First-principles data

Compound & Case & Functional & Remark & Result \\
\hline
2×1-reconstructed clean Si(001) & reaction P2(g) → P2* (adsorption of a growth species), 2.36 nm² cell & rev-vdW-DF2//r2SCAN+rVV10 & not checked against measurements & adsorption energy (negative if bound) -3.37 eV \\
the gas-phase reaction Sb(tBu)Cl2 → SbCl2 + tBu & - & a collision-limit estimate on PBE0-D3(BJ) & not checked against measurements & log10 of an upper bound on the high-pressure rate constant in s⁻¹ (200 °C) -2.8; log10 of an upper bound on the high-pressure rate constant in s⁻¹ (300 °C) 1.2; log10 of an upper bound on the high-pressure rate constant in s⁻¹ (400 °C) 3.9 \\
gas-phase reaction CH3C(O)CHCCH2 → CH3CO + CH2CCH & - & PBE0-D3(BJ) & not checked against measurements & reaction enthalpy at 298 K 319.2 kJ/mol; reaction entropy at 298 K and 1 bar 184 J/(mol K) \\
beta-N4Si3 & N(i), charge 0, spin 1/2, about Cs symmetry, nucleus: Si with 5 N at 1.74 to 1.83 Å, 1.83 Å from the atom with the most spin & DD-PBE0 on HSE06 geometries & - & net spin on the atom (in its Voronoi cell) -0.001 electrons \\
amorphous InGaZnO4 (cooled at 270 K/ps) & O atom (bonded to 1 In and 2 Ga at 1.80 to 2.38 Å), defect-free, quenched sample 1 & r2SCAN & such values missed their lab check; a learned potential made the glass & quadrupole coupling C_Q of ¹⁷O 4.63 MHz; field-gradient asymmetry η 0.59 \\
neutral aqueous hydrolysis of Ge(OH)2F–OGe(OH)3 (a cluster mimicking GeO2) at the Ge–O bond & 3 further explicit waters, in pure water, associative path & PBE0-D3(BJ)/SMD//B3LYP-D4 & this method missed its lab check; the change with temperature is unreliable & log10 of the Eyring rate per bond in s⁻¹ (80 °C, in pure water) 8.8; log10 of the Eyring rate per bond in s⁻¹ (160 °C, in pure water) 7.7 \\
bare Ru(0001) & reaction [C5H7O2]* + Ru(PhEt)(Et-chd) → [C5H7O2]Ru(PhEt)* + Et-chd (Ru(PhEt)(Et-chd) = (1-ethyl-1,4-cyclohexadiene)(ethylbenzene)ruthenium) at a full inhibitor layer of acetylacetone (enol) (bound by Hacac → C5H7O2* + ½ H2; 2.5 per nm²), less one molecule per cell,, 1.57 nm² cell & optB88-vdW//r2SCAN+rVV10 & not checked against measurements; other bonds change too & reaction energy (from the separated reactants to the separated products) -0.86 eV \\
Mn substituting for Ni at the Σ5 (310)[001] symmetric tilt grain boundary in CsCl-type NiAl & one solute atom per 0.78 nm² & r2SCAN & not checked against measurements; the host has moments that may be an artifact & Rice-Wang change in the work of separation per solute atom (negative if embrittling) (solute left where the cleavage finds it) -0.04 eV; change in the work of separation per area (solute left where the cleavage finds it) -0.01 J/m²; free-surface segregation energy from a substitutional site in bulk NiAl (negative if bound) (solute left where the cleavage finds it) -0.73 eV \\